With DFT (r2SCAN), we obtain for MnRbCsCl₄ (I4mm) (spins ferromagnetic) (remark: doubtful: it includes the strain energy of another functional's geometry) a formation energy of -2.0 eV/atom. Calculations on Fe₄Mn (R3̄m) with revTPSS (remark: doubtful) yield a formation energy of 0.2 eV/atom. With DFT (PBE), we obtain for Ba3TaTi2O9 (P4/mmm) a formation energy of -3.0 eV/atom. Calculations on GaIr₂Sb (P6̄m2) with DFT (PBEsol) yield a formation energy of -0.2 eV/atom. With DFT (PBEsol), we obtain for tetragonal La2CoO4 (I4/mmm) (remark: doubtful: it includes the strain energy of another functional's geometry) a formation energy of -2.7 eV/atom. With PET-MAD-S 1.6 (machine-learned potential), we obtain for TaNb₂HfSi₄ (Pmm2) a formation energy of -0.3 eV/atom. Calculations on GaIn₅P₆ (P3m1) with DFT (PBE) (remark: doubtful: it includes the strain energy of another functional's geometry) yield a formation energy of -0.3 eV/atom. Calculations on HfMoN2 (P4/mmm) with SevenNet-0 (machine-learned potential) yield a formation energy of -0.9 eV/atom. With PET-OMat-S (machine-learned potential), we obtain for CuMnVTi (P4mm) a formation energy of -0.1 eV/atom. With TPSS, we obtain for HfTaO4 (R-3m) (remark: doubtful: it includes the strain energy of another functional's geometry) a formation energy of -2.9 eV/atom. With DFT (PBE), we obtain for Sb3B5As8 (Pm) a formation energy of 0.2 eV/atom. With PET-MAD-S 1.6 (machine-learned potential), we obtain for Ge₂BiSbTe₅ (R3m) (remark: doubtful: it includes the strain energy of another functional's geometry) a formation energy of -0.1 eV/atom. With rev-vdW-DF2, we obtain for Ga₂B₂N₃As (Pmm2) a formation energy of 0.0 eV/atom. Calculations on RuTiBa₂O₆ (Fm3̄m) with DFT (PBEsol) (remark: doubtful: it includes the strain energy of another functional's geometry) yield a formation energy of -2.5 eV/atom. Calculations on MgSn2ZnO4 (P4/nmm) with PBE+D3(BJ) yield a formation energy of -1.5 eV/atom. Calculations on NbHfN₂ (P6̄m2) with DFT (PBEsol) yield a formation energy of -1.5 eV/atom. Calculations on V₂NbHfS₈ (P2/m) with DFT (r2SCAN) (remark: doubtful: it includes the strain energy of another functional's geometry) yield a formation energy of -1.0 eV/atom. With DFT (PBE), we obtain for Ni₂PtFe (P3̄m1) a formation energy of 0.0 eV/atom. With DFT (PBE), we obtain for NiFe (Pm3̄m) a formation energy of 0.1 eV/atom. Calculations on Cd₄CoDy₂Sr₃ (P4/mmm) with DFT (PBE) yield a formation energy of -0.1 eV/atom. With revPBE, we obtain for SnGaNb₆ (Pm3̄) (remark: doubtful: it includes the strain energy of another functional's geometry) a formation energy of -0.1 eV/atom. With revPBE, we obtain for In3GaN4 (Pm) (remark: doubtful: it includes the strain energy of another functional's geometry) a formation energy of 0.1 eV/atom. Calculations on BaNi2GeAs (C2/m) (C2/m order with 44% unlike pairs) with LAK (remark: doubtful: it includes the strain energy of another functional's geometry) yield a formation energy of -0.5 eV/atom. With DFT (PBE), we obtain for SnSiO4 (F-43m) a formation energy of -1.9 eV/atom. Calculations on Zr₂Pb₃O₇ (I4/mmm) with DFT (PBEsol) yield a formation energy of -2.2 eV/atom. Calculations on MnAgF₄ (P4̄3m) with DFT (PBEsol) yield a formation energy of -1.6 eV/atom. With MACE-MPA-0 (machine-learned potential), we obtain for RhSrBaO₄ (I4mm) a formation energy of -2.1 eV/atom. With PET-OMat-S (machine-learned potential), we obtain for SnAu₂Sc₂ (P4/mbm) a formation energy of -0.8 eV/atom. With DFT (PBE), we obtain for Sn₂GeSiO₈ (Cmm2) a formation energy of -1.8 eV/atom. Calculations on WVS3Te (Pmn21) with r2SCAN+rVV10 (remark: doubtful: it includes the strain energy of another functional's geometry) yield a formation energy of -0.8 eV/atom. With PET-OMat-S (machine-learned potential), we obtain for PtGe2 (I4/mmm) a formation energy of 0.0 eV/atom. Calculations on GaInSc₂O₆ (P3̄m1) with SevenNet-l3i5 (machine-learned potential) yield a formation energy of -2.5 eV/atom.